Simulation summary

| Compound | Symmetry | System | Theory | Remark | Result |
|---|---|---|---|---|---|
| low-density a-InGaZnO4 model with ρ = 5.24 g·cm⁻³ | - | Zn atom (bonded to 3 O and 1 H; to 3 O without the defect; 1.75 Å from the defect) at interstitial H (charge -1; as H on metal; nearest metals Zn at 1.7 Å, Zn at 1.8 Å, Ga at 3.3 Å, In at 3.5 Å and In at 3.6 Å) | HSE06 on r2SCAN geometries | such values missed their lab check; a learned potential made the glass; usually not the lowest form at this charge; includes a lasting rearrangement of the glass | ⁶⁷Zn quadrupole coupling constant (C_Q) 17.5 MHz |
| the aqueous cleavage of the Si-C bond of Si(OH)3-CH3 (a cluster model of a low-k organosilicate) by OH⁻ | - | 3 further explicit waters, etchant at 1 mol/L, associative path | PBE0-D3(BJ)/SMD//B3LYP-D4 | this method missed its lab check; the change with temperature is unreliable | log10 of the per-bond transition state theory rate in s⁻¹ at 80 °C in 1 M etchant -7.6 |
| phenol adsorbed on α-cristobalite SiO2(101) with 4.9 single silanols per nm² | - | 0.61 intact molecules per nm² | HSE06-D3//r2SCAN+rVV10 | the same calculation in r2SCAN+rVV10 missed its lab check | adsorbate binding energy E_b (more negative = stronger binding) -0.95 eV |
| an isolated pair of neutral B and Os atoms | - | lowest electronic state found, relative to the separate atoms | scalar-relativistic MP2 | not checked against measurements | interatomic potential at 0.2 Å 6053.3 eV; interatomic potential at 0.25 Å 3694.3 eV; interatomic potential at 0.3 Å 2415.8 eV; interatomic potential at 0.35 Å 1637.5 eV; interatomic potential at 0.4 Å 1136.5 eV; interatomic potential at 0.45 Å 807.8 eV |
| bare Mo(110) | - | HfCl4 adsorbed on a full inhibitor layer of trimethoxy(propyl)silane (bound by Si(nPr)(OMe)3 → SiC5H13O2* + CH2O* + ½ H2; 2.0 per nm²), 1.54 nm² cell | transition-state theory on optB88-vdW//r2SCAN+rVV10 | not checked against measurements; it binds more strongly between the inhibitors; with estimated vibrations | Arrhenius E_a for molecular desorption at 250 °C 0.51 eV; log10 of the rate coefficient for molecular desorption in s⁻¹ at 150 °C 10.4; log10 of the rate coefficient for molecular desorption in s⁻¹ at 250 °C 11.6; log10 of the rate coefficient for molecular desorption in s⁻¹ at 350 °C 12.3 |
| amorphous HfO2 with 6.7 OH per nm² | - | reaction [C5H13O2Si]* + HfCp(NMe2)3 → NMe2* + [C5H13O2Si]Hf(C5H5)(NMe2)2* (HfCp(NMe2)3 = (cyclopentadienyl)tris(dimethylamido)hafnium) at a full inhibitor layer of trimethoxy(propyl)silane (bound by Si(nPr)(OMe)3 + H* → SiC5H13O2* + CH4O; 2.5 per nm²), 1.19 nm² cell, gas at 10 Pa | transition-state theory on HSE06-D3(BJ)//r2SCAN+rVV10 | not checked against measurements; from a constrained structure, not a true saddle; one patch of a glass that a learned potential made; the final products' energy is unknown; with estimated vibrations | log10(net TOF / s⁻¹) at 150 °C, without competing reactions -37.7; log10(net TOF / s⁻¹) at 250 °C, without competing reactions -31.8; log10(net TOF / s⁻¹) at 350 °C, without competing reactions -27.9 |
| an isolated pair of neutral Ta and W atoms | - | lowest electronic state found, head-on collision, by centre-of-mass energy | scalar-relativistic PBE0 | not checked against measurements | minimum internuclear distance at a collision energy of 300 eV 0.972 Å; minimum internuclear distance at a collision energy of 1000 eV 0.753 Å; minimum internuclear distance at a collision energy of 3000 eV 0.575 Å |
| HfF4(-111) | - | ligand transfer F* + Hhfac → hfac* + HF, which hands hfac to a top Hf atom (originally bonded to 6 F), 1.78 nm² cell | ωB97M-V//r2SCAN+rVV10 | not checked against measurements | reactant adsorption energy before reaction (negative means binding) -1.13 eV; overall reaction energy, separated reactants to separated products -0.65 eV; ΔE from separated reactants to adsorbed products, prior to desorption -1.16 eV; E_des(product) 0.51 eV |
| 8-formula-unit SrTiO3 perovskite supercell with 4 Ca substituted for Sr | - | disorder represented by one quasirandom cell (P1), (110) film with both in-plane strains at +2% | r2SCAN+rVV10 | not checked against measurements; the perovskite cell's tilts and polarity may come from its cation order; for one orientation of the dopants | ΔE_strain relative to the unstrained structure 57.7 meV per formula unit |
| gas-phase reaction Al(CH3)I2 → Al(CH3)I + I | - | - | r2SCAN+rVV10//PBE0-D3(BJ) | not checked against measurements | molar reaction enthalpy at 298 K 331.1 kJ mol⁻¹ |
| AlN(0001) face with θ_NH2 = 3/4 and θ_NH3 = 1/4 on the topmost Al sites | - | etch step *Al + *NH2 + HCl(g) → *Al-Cl + NH3(g) (HCl turning NH2 into NH3), 1.00 nm² surface cell | HSE06-D3(BJ)//r2SCAN+rVV10 | not checked against measurements; other bonds change too; the polar slab has an unscreened field | overall reaction energy (isolated reactants to isolated products) 1.03 eV |
| the gas-phase reaction Y(EtCp)3 + NH3 → Y(EtCp)2(NH2) + EtCpH | - | - | transition-state theory on ωB97M(2)//PBE0-D3(BJ) | not checked against measurements; the saddle lies below the separated products; the barrier from the reactants' complex may be much higher | log10 of the effective first-order rate constant in s⁻¹ for 100 Pa of coreactant at 200 °C -5.5; log10 of the effective first-order rate constant in s⁻¹ for 100 Pa of coreactant at 300 °C -4.2; log10 of the effective first-order rate constant in s⁻¹ for 100 Pa of coreactant at 400 °C -3.2 |
| I-adsorbed Al(110) (θ = 6.7 I/nm², initially adsorbate-free surface) | - | 0.90 nm² surface cell | r2SCAN+rVV10 | from a provisional projection | avg. ICOHP (Al–Al back bonds, intact), before modification, surface Al binding 1 added I -2.21 eV; mean ICOHP of the intact Al–Al back bonds after modification, for surface Al bonded to 1 added I -2.03 eV |
| isolated Ag⁰–Pt⁰ atom pair | - | collision: head-on, energy: CM frame, electronic state: lowest found | scalar-relativistic MP2 | not checked against measurements; lacks spin-orbit coupling, which matters here | minimum internuclear distance at a collision energy of 1 eV 1.968 Å; minimum internuclear distance at a collision energy of 3 eV 1.879 Å; minimum internuclear distance at a collision energy of 10 eV 1.706 Å; minimum internuclear distance at a collision energy of 30 eV 1.496 Å; minimum internuclear distance at a collision energy of 100 eV 1.232 Å |
| bare Cu(100) facet | - | reaction SiMe3(NMe2) → SiMe3* + NMe2* (dissociative adsorption), 1.01 nm² surface cell | RPBE//r2SCAN+rVV10 | not checked against measurements | reactant adsorption energy (negative if bound) 0.67 eV; energy of the product relative to the separated reactants 1.35 eV |
| bilayer of α-In2Se3 (fourfold side up) on α-In2Se3 (fourfold side down) midway between AbBcA BaCcB and AbBcA CbAaC stacking | - | P_⊥ = 2 GPa, sites bottom → top, anions uppercase | r2SCAN+rVV10 | not checked against measurements; a layer's own planes slip at some shifts, so it may keep its form only by symmetry | energy (enthalpy) relative to AbBcA BaCcB stacking 45.07 meV per unit cell; interlayer spacing d (between the facing atomic planes) 2.901 Å |
| LuAl2 | Fd-3m | Lu randomly substituted for Al, Al-site fraction 9%, overall site fraction 5.9/100 | DFT-PBEsol | - | typical spacing from one lutetium atom to the closest other lutetium atom 3.28 Å; typical nearest-neighbor distance from Lu to Al 3.16 Å; typical spacing from one aluminum atom to the closest other aluminum atom 2.70 Å |
| In-Ga-Zn oxide (amorphous, 1:1:4 metal atomic ratio) | - | O atom (neighbours Ga at 1.89 Å (which has 4 O), Zn at 1.99 Å (4 O), Zn at 2.02 Å (4 O), In at 2.34 Å (5 O); 2.91 Å from the defect) at an O vacancy (charge +1; the missing O was bonded to 1 In, 1 Ga and 1 Zn; nearest metals In at 1.9 Å, Zn at 2.2 Å, Ga at 2.8 Å, Zn at 3.1 Å and Zn at 3.3 Å) | DFT-r2SCAN | not checked against measurements; a learned potential made the glass; it may ionize in a larger cell; this form is never the stable one in HSE06 | A_iso(¹⁷O) -107 MHz; principal ¹⁷O hyperfine coupling constant of smallest magnitude -101 MHz; principal ¹⁷O hyperfine coupling constant of intermediate magnitude -101 MHz; largest-magnitude principal value of the ¹⁷O hyperfine tensor -120 MHz |
| sellaite (MgF2) | - | S at the F position | DFT-HSE06 | a lower state may be missing; a charge may not be stable; the carriers may be the host's own; a further charge may be stable; not checked against measurements | maximum stable charge state, q_max 5 e |
| hydroxylated m-ZrO2(-111) surface (4.5 bridging OH/nm²) | - | MoCl5 adsorbed on a full inhibitor layer of butylphosphonic acid (bound by BuPO3H2 + OH* → PC4H10O3* + H2O; 4.5 per nm²), less one molecule per cell,, 10 Pa gas pressure, 1.33 nm² cell | transition-state theory on optB88-vdW//r2SCAN+rVV10 | not checked against measurements; the reference layer relaxed to a lower form; with estimated vibrations | log10 of the equilibrium site occupancy (fraction of sites) by the intact molecule at 400 °C, neglecting reactions -6.7 |
| α-Al2O3 | R-3c | P at the O position, charge 0, spin 1/2, about C2 symmetry, nucleus: O with 4 Al at 1.85 to 1.95 Å, 2.95 Å from the atom with the most spin, mean of 2 alike | r2SCAN on HSE06 geometries | - | ¹⁷O nuclear quadrupole coupling e²Qq/h -2.41 MHz; N↑ − N↓ in the atom's Voronoi cell 0.016 electrons |
| symmetric [1-210] tilt GB on the (10-13) plane in hcp Re | - | - | DFT-r2SCAN | not checked against measurements | Griffith work of fracture to the crystal's plain, relaxed surfaces 6.39 J m-2; bulk W_sep on the GB planes 6.96 J m-2 |
| surface reaction NH3(ads) → NH2(ads) + H(ads) on Cp-covered Ru(0001) (1.3 Cp nm⁻²) | - | surface cell area 1.59 nm² | harmonic transition-state theory on optB88-vdW//rev-vdW-DF2 | the same calculation in rev-vdW-DF2 missed its lab check on clean surfaces' barriers | log10(k_f/s⁻¹) at 200 °C 2.2; log10(k_f/s⁻¹) at 300 °C 4.1; log10(k_f/s⁻¹) at 400 °C 5.4; log10 of the backward rate constant in site⁻¹ s⁻¹ at 300 °C and unit coverages 1.7 |
| tricarbonyl(2,3-dimethylbutadiene)ruthenium adsorbed on Si(100)-(2×1), with one Cl on each dimer atom | - | 0.85 intact molecules per nm² | r2SCAN+rVV10 | - | closest nonbonded contact between adsorbate Ru and surface Cl 4.04 Å |